PBEsol predicts that tetragonal Cs$_2$NaAlBrF$_5$ (I4mm, No. 107) has a m$_e$* of 0.47 m_e. r2SCAN gives cubic SrNbOsGa (F$\bar{4}$3m, No. 216) a m$_e$* of 0.16 m_e. r2SCAN predicts that monoclinic AgCuGa$_2$S$_2$Te$_2$ (C2, No. 5) has a m$_e$* of 0.12 m_e. optB86b-vdW predicts that triclinic HgGaAlTeS$_2$Se (P1, No. 1) has a m$_e$* of 0.16 m_e.